formula  symmetry  method  remark  result
N2Ti4Zn  #63  r2SCAN  the crystal is unstable  energy given off on taking up solid Cu 0.07 eV per Cu atom
LaN3V  #1  r2SCAN  -  energy given off on taking up solid Cu 0.00 eV per Cu atom; mass that the first step takes up as Cu 0.0 %
SrLaN4  P4/mmm  r2SCAN  -  energy given off on taking up solid Cu 0.00 eV per Cu atom; mass that the first step takes up as Cu 0.0 %
B6Ni3Y2  #65  r2SCAN  -  energy given off on taking up solid Cu 0.00 eV per Cu atom; mass that the first step takes up as Cu 0.0 %